{"compound": "SbSe2", "space_group": "C2/m, #12", "method": "r2SCAN+rVV10", "vibrational Helmholtz energy A_vib at 50 K [meV/atom]": 21, "vibrational Helmholtz energy A_vib at 100 K [meV/atom]": 14, "vibrational Helmholtz energy A_vib at 200 K [meV/atom]": -13, "vibrational Helmholtz energy A_vib at 298 K [meV/atom]": -52, "vibrational Helmholtz energy A_vib at 600 K [meV/atom]": -216, "vibrational Helmholtz energy A_vib at 1000 K [meV/atom]": -492}